Q: What does DFT (r2SCAN) give for the Σ41 (443)[1-10] symmetric tilt grain boundary in diamond-cubic Si?
A: The shortest distance between two silicon atoms is 2.28 angstrom.

Task: estimate the DFT (r2SCAN) result for the (103)[010] symmetric tilt grain boundary in C11b WSi2.
Answer: shortest silicon-silicon distance 2.58 angstrom, minimum Si-W distance 2.58 angstrom and shortest tungsten-tungsten distance 3.20 angstrom

Q: What does DFT (r2SCAN) give for the (131) twin boundary in C54 TiSi2 (with a the shortest axis and c the longest)?
A: The shortest silicon-silicon distance is 2.42 angstrom, the minimum Si-Ti distance is 2.49 angstrom and the shortest titanium-titanium distance is 3.11 angstrom.